Formula, Functional, Remark, Amorphous limit of thermal conductivity (Cahill–Pohl) at 300 K [W/(m·K)], Cahill-Pohl minimum thermal conductivity at high temperature [W/(m·K)], Speed of sound (longitudinal) [km s⁻¹], Transverse sound velocity [km s⁻¹]
amorphous Si62N32H6 (2.383 g/cm3), r²SCAN+rVV10, a learned potential made the glass, 1.3, 1.6, 8.17, 4.88
amorphous Ge32.5As10Se57.5, r²SCAN+rVV10, a learned potential made the glass; its conductivities tend to be high, 0.30, 0.31, 2.45, 1.37
amorphous Ge22As14Te11Se53, r²SCAN+rVV10, a learned potential made the glass; its conductivities tend to be high, 0.26, 0.26, 2.19, 1.21
amorphous Ge28Se53S19, r²SCAN+rVV10, a learned potential made the glass; its conductivities tend to be high, 0.26, 0.26, 2.17, 1.18